Computed values

Calculations on a sheet of Pb2SSe5Sn2 with PBE (remark: doubtful: it includes the strain energy of another functional's geometry) yield a mixing energy relative to isostructural PbSnSe3 and PbSnS3 sheets of 2.167 meV per atom.